LAK gives MgCd2Te2S [Imm2] (remark: doubtful) a hole effective mass (harmonic mean over directions) of 0.590 m_0.
WC predicts that AlInP2 [P-4m2] has a hole effective mass (harmonic mean over directions) of 0.238 m_0 and an enthalpy of mixing ΔH$_{mix}$ from the F$\bar{4}$3m end members AlP and InP of 11.43 meV per atom.